DFT results

With HISS, we obtain for a silicon dangling bond (three oxygen neighbors) with added sulfur near the interface between SiO2 and the polar faces of 4H-SiC (4.6 Å into the amorphous SiO2 from interface 1, the Si face, (0001), of 4H-SiC against SiO2) (remark: one site in one model; the site was built around H, so may be tight; a lower structure may be missing; not checked against measurements) a binding energy E_b referenced to an isolated S atom, positive for a bound state, with the defect charge unchanged at 0 of 3.64 eV, a binding energy E_b referenced to an isolated S atom, positive for a bound state, with the defect charge unchanged at -1 of 4.99 eV, an energy required to remove the bound S as a free atom when the Fermi level lies at the 4H-SiC valence band maximum (VBM) of 1.23 eV, a binding energy relative to an isolated S atom with the Fermi level at midgap of 4H-SiC (positive = bound) of 3.07 eV and a binding energy with respect to free atomic sulfur for a Fermi level at the 4H-SiC conduction-band edge (positive means favourable) of 4.99 eV.